Calculated properties

| formula | functional | interfacial energy per unit area (γ_int) [J/m²] |
|---|---|---|
| Ni3Si on Si(110), with segregated Zr | r2SCAN | 0.13 |
| GaN(0001) contacted by C₄₉-TiSi₂ | r2SCAN | 0.84 |
| α-Ga₂O₃(0001) contacted by SrSi | r2SCAN | -5.56 |
| Si(111) contacted by Zr₂Si, with Al segregated at the interface | r2SCAN | 0.71 |
| SiGe(100) contacted by YB₁₂ | r2SCAN | 1.47 |
| Si(111) contacted by PtSi, with Er segregated at the interface | r2SCAN | 0.20 |
| 4H-SiC(0001̄) contacted by CrB₂ | r2SCAN | 1.74 |
| WGe2 on AlN(000-1) | r2SCAN | 2.33 |
| ZnO(101̄0) contacted by VIr₃ | r2SCAN | 2.29 |
| O-terminated diamond(111) contacted by TiCu | r2SCAN | -6.91 |
| GaSb(110) contacted by C₄₉-TiSi₂ | r2SCAN | 0.83 |
| diamond(111) contacted by Ti | r2SCAN | 1.86 |